First-principles data

Ba2AlNbO6 in Fm-3m, temperature: 600, mass of: Ba, mass: 87.6 by Boltzmann equation in r2SCAN, with Ba's mass set to 87.6 => relative coherence contribution to the lattice thermal conductivity at 600 K (BTE, r2SCAN, one element's mass changed) 16.00 %, r2SCAN BTE 4ph share of heat-carrying phonon scattering at T = 600 K with mass substitution on one element 9.0 %, phonon mean free path at 50% cumulative lattice thermal conductivity at 600 K (BTE, r2SCAN, one element's mass changed) 12.0 nm, r2SCAN phonon thermal conductivity in the a direction at 600 K from Boltzmann transport theory with one element's mass artificially altered 4.35 W/m·K, b-axis lattice thermal conductivity at 600 K (BTE, r2SCAN) with the atomic mass of one element changed 4.35 W/m·K, c-axis lattice thermal conductivity at 600 K from the Boltzmann transport equation in r2SCAN with the atomic mass of one element altered 4.35 W/m·K